Calculated properties

According to r2SCAN+SOC, Mo₃N (space group P6₃22) (using the Ti₃N cell parameters) has a density of states within about 0.2 eV of the Fermi energy of 0.676 states/eV per atom.

At the PBEsol level, Ti₅Te (space group Cmmm) shows a density of states within about 0.2 eV of the Fermi energy of 1.332 states/eV per atom, a G_VRH of 33.86 GPa, a Young's modulus (Voigt–Reuss–Hill average) of 92.78 GPa, a VRH Poisson's ratio of 0.370, a polycrystalline P-wave velocity of 5.259 km/s and a shear sound speed (polycrystalline) of 2.387 km/s.

According to r2SCAN-L, Ca₂N₂F (space group C2/c) has a density of states within about 0.2 eV of the Fermi energy of 0.288 states/eV per atom.

According to rev-vdW-DF2, AgBrCl (space group P2₁/m) (ε_[010] = +2%, uniaxial) has a density of states within about 0.2 eV of the Fermi energy of 0.717 states/eV per atom.

According to r2SCAN+SOC, CuAuTiMg (space group F4̄3m) has a density of states within about 0.2 eV of the Fermi energy of 0.554 states/eV per atom and an avg. Fermi velocity v_F of 3.593 10⁵ m/s.

At the AM05 level, Ge₃C (space group R3̄m) shows a density of states within about 0.2 eV of the Fermi energy of 0.079 states/eV per atom.

At the PBEsol level, MoTa₂N₃ (space group R32) (ε_[0001] = +2%, uniaxial) shows a density of states within about 0.2 eV of the Fermi energy of 0.391 states/eV per atom, an E(ε) − E(0) of 8.789 meV atom⁻¹ and an applied uniaxial stress (σ > 0 for tension) of 13.61 GPa.

At the PBEsol level, BaIrSiO6 (space group P312) (+2% uniaxial strain along [11-20], other dimensions held) shows a density of states within about 0.2 eV of the Fermi energy of 0.604 states/eV per atom, a DOS spin polarization near E_F of 27.55 % and a largest on-site spin moment of 0.548 μ_B.

According to HISS, LiPdAl2 (space group Fm-3m) has a density of states within about 0.2 eV of the Fermi energy of 0.184 states/eV per atom and an avg. Fermi velocity v_F of 13.06 10⁵ m/s.

According to PBEsol, GaHf₂ (space group I4/mcm) has a density of states within about 0.2 eV of the Fermi energy of 0.934 states/eV per atom, a ħω_p (directional average) of 4.238 eV, a Drude plasma frequency for light polarized in the basal plane of 3.643 eV, a Drude plasma energy ħω_p along the c axis of 5.230 eV, an orientationally averaged ρλ figure of merit of 11.35 10⁻¹⁶ Ω m² and a bulk resistivity × MFP, basal plane of 13.90 10⁻¹⁶ Ω m².

At the r2SCAN level, V₂TiWC₄ (space group Pmm2) shows a density of states within about 0.2 eV of the Fermi energy of 0.538 states/eV per atom.

At the MS0 level, InAu₂Cu (space group P4/mmm) shows a density of states within about 0.2 eV of the Fermi energy of 0.286 states/eV per atom and an avg. Fermi velocity v_F of 12.17 10⁵ m/s.

According to vdW-DF3-opt2, SnAg₅ (space group C2) (-3% biaxial strain parallel to (100)) has a density of states within about 0.2 eV of the Fermi energy of 0.269 states/eV per atom.

At the LDA level, GaTl₂La₃ (space group P3̄m1) shows a density of states within about 0.2 eV of the Fermi energy of 0.790 states/eV per atom.

At the PBEsol level, Y2Fe4Si3Ge (space group Amm2) (-2.4% biaxial strain in the (001) plane) shows a density of states within about 0.2 eV of the Fermi energy of 1.061 states/eV per atom, an E(ε) − E(0) of 12.88 meV atom⁻¹ and a mean biaxial stress (tension positive) of -5.649 GPa.

According to r2SCAN, MoNa₂Br₆ (space group R3̄) has a density of states within about 0.2 eV of the Fermi energy of 0.376 states/eV per atom, a DOS spin polarization near E_F of 100 % and a largest on-site spin moment of 1.687 μ_B.